| Crystal | Symmetry | Theory | Aggregate shear-wave velocity V$_{S}$ [km/s] | θ$_{D}$ from elastic constants [K] |
|---|---|---|---|---|
| VNi$_{2}$Si | Pmm2 | GGA-PBE | 2.874 | 425.2 |
| ZrVSi2 | Pmmm | GGA-PBE | 3.131 | 418.4 |